First-principles data

At the HSE06 on r²SCAN geometries level, an In atom (bonded to 5 O; 2.86 Å from the defect) at interstitial H (charge +1; as a hydroxyl; nearest metals In at 2.4 Å, In at 2.6 Å, In at 2.8 Å, In at 2.9 Å and In at 3.4 Å) in a-In–Ga–Zn–O with cation ratio In:Ga:Zn = 3:1:2 (remark: such values missed their lab check, which had only other elements; a learned potential made the glass; the sign means little, as η is near 1) shows a ¹¹⁵In NQCC (C_Q) of 126 MHz.